HSE06 predicts that monoclinic Ca₂CoNbO₆ [P2₁/m] has a calculated band gap of 3.05 eV.
r²SCAN+rVV10 gives Y6SnTe2Se3 [C2/m] a calculated band gap of 0.00 eV.
HSE06 gives hexagonal SrSnSi₃O₉ [P6̄c2] a calculated band gap of 5.73 eV.
HSE06 predicts that orthorhombic Ca₂(AsO₄)Cl [Pbcm] has a calculated band gap of 5.78 eV.
r2SCAN gives Ga7Al [Fm-3m] a calculated band gap of 0.00 eV.
HSE06 predicts that monoclinic PrTm₃S₆ [P2₁/m] (remark: 4f levels left out) has a calculated band gap of 1.77 eV.
HSE06 predicts that triclinic Cs₃Pb₂P₇O₂₁ [P1̄] has a calculated band gap of 6.43 eV.
HSE06 gives monoclinic C₆H₆CuN₈O₄ [P2₁/c] a calculated band gap of 4.23 eV.
HSE06 predicts that orthorhombic Tl₂CuCoO₄ [Fddd] has a calculated band gap of 1.61 eV.
r2SCAN gives orthorhombic La₅Sn₂Ge [Pbam] a calculated band gap of 0.00 eV.
HSE06 gives hexagonal BaMo₃Te₃ [P6₃/m] a calculated band gap of 0.00 eV.
HSE06 predicts that tetragonal CaYSbO [P4/nmm] has a calculated band gap of 0.00 eV.
HSE06 gives Ce2SiI2 [P-3m1] a calculated band gap of 0.55 eV.
r²SCAN+rVV10 predicts that rhombohedral CmBr₂F [R3m] has a calculated band gap of 3.52 eV.
r2SCAN gives tetragonal ZrZnAl₂ [P4/mmm] a calculated band gap of 0.00 eV.
r²SCAN+U gives tetragonal KMnClF₂ [P4/mmm] a calculated band gap of 4.38 eV.
r²SCAN+U+rVV10 predicts that triclinic C₁₀H₂₀MnO₁₂ [P1̄] has a calculated band gap of 3.37 eV.
HSE06 gives monoclinic AlTeI [C2/m] a calculated band gap of 2.43 eV.
r2SCAN gives K2Cu(CO3)(PO4) [P-1] a calculated band gap of 0.81 eV.
HSE06 predicts that NbMo2Te2Se4 [P3m1] has a calculated band gap of 0.00 eV.
HSE06 gives orthorhombic C₄H₆AgN₃O₅ [Pnma] a calculated band gap of 4.21 eV.
r2SCAN predicts that monoclinic Na₂MnNpSe₄ [P2/m] has a calculated band gap of 0.71 eV.
HSE06 predicts that rhombohedral Ag₂TeCl₆ [R3̄] has a calculated band gap of 3.45 eV.
HSE06 gives BaSrInSbO6 [F-43m] a calculated band gap of 2.89 eV.
r2SCAN predicts that rhombohedral Rb₂Cd₃ZnF₁₂ [R3̄m] has a calculated band gap of 0.00 eV.
r2SCAN predicts that tetragonal Ba₂AuO₄ [I4/mmm] has a calculated band gap of 0.00 eV.
HSE06 gives triclinic AgMoBrCl₆ [P1] a calculated band gap of 0.79 eV.
r²SCAN+rVV10 gives monoclinic CH₄FMgNa₃O₇P₂ [P2₁/m] a calculated band gap of 5.69 eV.
r2SCAN gives monoclinic AuRhSe₄ [C2/m] a calculated band gap of 0.00 eV.
HSE06 gives tetragonal LaEu₂SnN [P4/mmm] a calculated band gap of 0.00 eV.
r²SCAN+rVV10 predicts that monoclinic SbPS₄ [P2₁/m] has a calculated band gap of 1.47 eV.
HSE06 predicts that monoclinic SbP [C2/m] has a calculated band gap of 0.00 eV.